When the reaction O-SiMe2(NMe2)* + H2O + H2O → O-SiMe2(OH)* + HNMe2 + H2O (co-reactant's ligand exchange; following O-H* + SiMe2(NMe2)2 → O-SiMe2(NMe2)* + HNMe2; the grafted Si is bonded to one O of the surface) on hydroxylated (101) surface of α-cristobalite SiO₂, 4.9 OH nm⁻², all single silanols (1.63 nm² cell) is calculated with HSE06-D3(BJ)//r2SCAN+rVV10 (remark: not checked against measurements), the co-adsorption energy of the two molecules in the initial state, with negative values meaning binding is -0.77 eV, the energy of the separated products relative to the separated reactants is -0.28 eV, the reaction energy for the lowest-energy site found, between separated reactants and separated products is -0.44 eV, the reaction energy ΔE, separated reactants → adsorbed products (before desorption) is -1.23 eV and the E_des (both gaseous products together) is 0.94 eV.